r2SCAN + T-matrix and Boltzmann transport gives Cd on Al's site in wurtzite AlN in P63mc (charge -1, no free-carrier scattering, 1e20 defects/cm³, averaged over directions) (remark: this method missed its lab check on dopants that give free carriers) a lattice thermal conductivity at 300 K with defect scattering from the mass difference only of 145 W/mK.
PBEsol (partly with r2SCAN force constants) + T-matrix and Boltzmann transport predicts that P on N's site in beta-Si3N4 in P63/m (6h N site, neutral, P relaxed off the site, 1e20 defects/cm³, averaged over directions) (remark: the same calculation in r2SCAN missed its lab check; may not be converged in the phonon mesh; this method makes the pure crystal's conductivity far too high) has a lattice thermal conductivity at 300 K with defect scattering from the mass difference only of 135 W/mK and a LTC at 300 K with the defect modelled solely by changes in interatomic force constants of 96.5 W/mK.
r2SCAN + T-matrix and Boltzmann transport gives an Er atom occupying a C lattice site in 3C-SiC (charge +3, Er relaxed off the site, like an interstitial beside a vacancy, no free-carrier scattering, 1e20 defects/cm³) (remark: this method missed its lab check on dopants that give free carriers; the defect's scattering is probably a little low; may not be converged in the phonon mesh) a lattice thermal conductivity at 300 K with a boundary scattering length of 20 nm of 25.3 W/mK, a lattice thermal conductivity at 300 K with a boundary scattering length of 100 nm of 47.5 W/mK and a lattice thermal conductivity at 300 K with a boundary scattering length of 1000 nm of 66.0 W/mK.
PBEsol (partly with r2SCAN force constants) + T-matrix and Boltzmann transport gives a Na interstitial defect in corundum (Al2O3) (charge +1, no free-carrier scattering, 1e20 defects/cm³) (remark: the same calculation in r2SCAN missed its lab check on dopants that give free carriers; the defect's scattering is probably a little low) a 300 K lattice thermal conductivity k⊥c of 31.4 W/mK and a phonon thermal conductivity parallel to the c-axis at T = 300 K of 31.7 W/mK.
PBEsol (partly with r2SCAN force constants) + T-matrix and Boltzmann transport predicts that B on C's site in C in Fd-3m (neutral, 1 unpaired electron) (remark: the same calculation in r2SCAN missed its lab check; leaves out scattering by the defect's spin or reorientation; the change in the bonds probably reaches beyond the atoms calculated; rough, as its electronic state depends on the k-points; the force constants are rough; sensitive to a small gap between the defect's levels) has a κL at 300 K with 1 × 10¹⁷ defects/cm³ of 2310 W/mK, a lattice thermal conductivity κL (300 K, 1e18 defects/cm³) of 2280 W/mK, a kL (300 K, defect conc. 1e19 cm⁻³) of 2040 W/mK, a phononic thermal conductivity at 300 K with 1 × 10²⁰ defects per cubic centimeter of 1260 W/mK and a kL (300 K, defect conc. 1e21 cm⁻³) of 465 W/mK.
r2SCAN + T-matrix and Boltzmann transport predicts that a Ni interstitial defect in c-BN (neutral) (remark: this method missed its lab check; rough, as it's largely extrapolated to long waves; rough, as a distortion around the defect is nearly unstable) has a kL (300 K, defect conc. 1e21 cm⁻³) of 35.2 W/mK.
HSE06 (partly with r2SCAN force constants) + T-matrix and Boltzmann transport predicts that Si on Zn's site in wurtzite ZnO in P63mc (charge +2, no free-carrier scattering, 1e20 defects/cm³, averaged over directions) (remark: the same calculation in r2SCAN missed its lab check on dopants that give free carriers; the defect's scattering is probably a little low) has a lattice thermal conductivity at 300 K with a boundary scattering length of 20 nm of 8.62 W/mK, a lattice thermal conductivity at 300 K with a boundary scattering length of 100 nm of 15.7 W/mK and a lattice thermal conductivity at 300 K with a boundary scattering length of 1000 nm of 26.5 W/mK.
PBEsol (partly with r2SCAN force constants) + T-matrix and Boltzmann transport gives C on O's site in alpha-Ga2O3 in R-3c (charge +4, C relaxed off the site, like an interstitial beside a vacancy, no free-carrier scattering, averaged over directions) (remark: the same calculation in r2SCAN missed its lab check on dopants that give free carriers; the defect's scattering is probably a little low) a κL at 300 K with 1 × 10¹⁷ defects/cm³ of 15.2 W/mK, a lattice thermal conductivity κL (300 K, 1e18 defects/cm³) of 15.1 W/mK, a kL (300 K, defect conc. 1e19 cm⁻³) of 13.8 W/mK, a phononic thermal conductivity at 300 K with 1 × 10²⁰ defects per cubic centimeter of 9.10 W/mK and a kL (300 K, defect conc. 1e21 cm⁻³) of 4.08 W/mK.
HSE06 (partly with r2SCAN force constants) + T-matrix and Boltzmann transport gives a Li interstitial defect in ZnInGaO4 in No. 160 (ordered model, charge +1, no free-carrier scattering, 1e20 defects/cm³, averaged over directions) (remark: the same calculation in r2SCAN missed its lab check on dopants that give free carriers; the defect's scattering is probably a little low; the real, disordered material conducts heat much less well) a lattice thermal conductivity at 300 K with a boundary scattering length of 20 nm of 5.26 W/mK, a lattice thermal conductivity at 300 K with a boundary scattering length of 100 nm of 9.11 W/mK and a lattice thermal conductivity at 300 K with a boundary scattering length of 1000 nm of 15.5 W/mK.